DFT results

Within r2SCAN + harmonic transition-state theory, a regular O site near the amorphous SiO₂/β-Ga₂O₃(2̄01) interface (1.4 Å into the amorphous SiO2 from interface 1, total charge +1, reaction: among the atoms of O-H, a step that breaks Ga-O and O-H and forms O-H) (remark: one path at one site in one model; a more direct path may be much lower; only H's modes are counted; no tunnelling; not checked against measurements) is found to have a k_H/k_D for the forward reaction at 125 °C of 3.9 and a k_H/k_D for the forward reaction at 400 °C of 2.4.
a near-interface Si dangling bond with three Si back-bonds at HfSiO₄/Si(001) (0.5 Å into the Si from interface 2, the lower (001) face of Si against HfSiO4, total charge 0, reaction: Si-H → H in one of that atom's back bonds) was studied in r2SCAN + harmonic transition-state theory (remark: one path at one site in one model; only H's modes are counted; no tunnelling; the same calculation in HSE06 missed its lab check), where its k_H/k_D for the forward reaction at 125 °C equals 1.7, its k_H/k_D for the forward reaction at 400 °C equals 1.5, its KIE (k_H/k_D) of the reverse reaction at 125 °C equals 1.4 and its KIE (k_H/k_D) of the reverse reaction at 400 °C equals 1.4.
Within r2SCAN + harmonic transition-state theory, a near-interface Si dangling bond with three Si back-bonds at HfO₂/Si(001) (0.6 Å into the Si from interface 1, the upper (001) face of Si against HfO2, total charge -1, reaction: Si-H → H in one of that atom's back bonds) (remark: one path at one site in one model; a carrier stays in the bands, so the reacting atoms have another charge; only H's modes are counted; no tunnelling; the same calculation in HSE06 missed its lab check) is found to have a k_H/k_D for the forward reaction at 125 °C of 1.8 and a k_H/k_D for the forward reaction at 400 °C of 1.6.
Within r2SCAN + harmonic transition-state theory, a threefold-coordinated Si atom with one dangling bond and three C neighbours, near the interface between SiO₂ and the polar (0001) and (000-1) faces of 4H-SiC (model no. 3) (0.6 Å into the 4H-SiC from interface 1, the Si face, (0001), of 4H-SiC against SiO2, total charge 0, reaction: Si• + HF → Si-F + H) (remark: one path at one site in one model; the released atom ends up bonded, not free; only H's modes are counted, with one too many at the saddle; no tunnelling; not checked against measurements) is found to have a k_H/k_D for the forward reaction at 125 °C of 3.6, a k_H/k_D for the forward reaction at 400 °C of 1.9, a KIE (k_H/k_D) of the reverse reaction at 125 °C of 2.0 and a KIE (k_H/k_D) of the reverse reaction at 400 °C of 1.4.